DFT results

HfSc₂Mg [#123]; r2SCAN+SOC; density of electronic states g(E) within roughly 0.2 eV on either side of the Fermi level: 0.872 states/eV per atom; mean magnitude of the group velocity on the Fermi surface: 2.422 10⁵ m/s
CoRuZrSc [#216]; MS-B86bl (remark: doubtful: a missing or small moment may come from starting with too little spin, or none); density of electronic states g(E) within roughly 0.2 eV on either side of the Fermi level: 0.460 states/eV per atom; mean magnitude of the group velocity on the Fermi surface: 3.280 10⁵ m/s
InScLu [#129], in the LaScIn lattice; AM05; density of electronic states g(E) within roughly 0.2 eV on either side of the Fermi level: 1.501 states/eV per atom
Au₂YGe₂ [#139]; r2SCAN+SOC; density of electronic states g(E) within roughly 0.2 eV on either side of the Fermi level: 0.249 states/eV per atom
rock-salt zinc(II) selenide; HSE03; density of electronic states g(E) within roughly 0.2 eV on either side of the Fermi level: 0.187 states/eV per atom; mean magnitude of the group velocity on the Fermi surface: 4.146 10⁵ m/s
AuNb₂C [#166], +0.5% (10-10) biaxial strain; AM05; density of electronic states g(E) within roughly 0.2 eV on either side of the Fermi level: 0.502 states/eV per atom; mean magnitude of the group velocity on the Fermi surface: 4.727 10⁵ m/s
InWHf₂ [#123]; r2SCAN; density of electronic states g(E) within roughly 0.2 eV on either side of the Fermi level: 0.450 states/eV per atom; mean magnitude of the group velocity on the Fermi surface: 4.977 10⁵ m/s; Hill shear modulus: 67.78 GPa; isotropic Young's modulus in the Voigt–Reuss–Hill (VRH) scheme: 175.3 GPa; elastic constant C11: 229.4 GPa; elastic constant C12: 111.6 GPa
AuPt₂Hf [#139]; PBEsol; density of electronic states g(E) within roughly 0.2 eV on either side of the Fermi level: 0.292 states/eV per atom; mean magnitude of the group velocity on the Fermi surface: 6.793 10⁵ m/s; Hill shear modulus: 95.30 GPa; isotropic Young's modulus in the Voigt–Reuss–Hill (VRH) scheme: 251.2 GPa; elastic constant C11: 307.7 GPa; elastic constant C12: 189.0 GPa
Cu3Ni [R-3m]; TM; density of electronic states g(E) within roughly 0.2 eV on either side of the Fermi level: 0.509 states/eV per atom; mean magnitude of the group velocity on the Fermi surface: 5.488 10⁵ m/s
La2Ag3Al [Cm]; PBEsol; density of electronic states g(E) within roughly 0.2 eV on either side of the Fermi level: 0.753 states/eV per atom; Hill shear modulus: 19.82 GPa; isotropic Young's modulus in the Voigt–Reuss–Hill (VRH) scheme: 54.24 GPa; direction-averaged ω_p: 2.809 eV; direction-averaged resistivity scaling figure of merit (ρ_0λ): 22.07 10⁻¹⁶ Ω m²; Poisson's ratio ν_H in the Hill approximation: 0.368
RuMoVTa [#99], +1.5% (100) biaxial strain; HSE06; density of electronic states g(E) within roughly 0.2 eV on either side of the Fermi level: 0.255 states/eV per atom; mean magnitude of the group velocity on the Fermi surface: 4.676 10⁵ m/s; elastic strain energy: 11.32 meV/atom; average in-plane normal stress (+ tensile, − compressive): 7.981 GPa
In3NPSb [P3m1]; HSE06; density of electronic states g(E) within roughly 0.2 eV on either side of the Fermi level: 0.118 states/eV per atom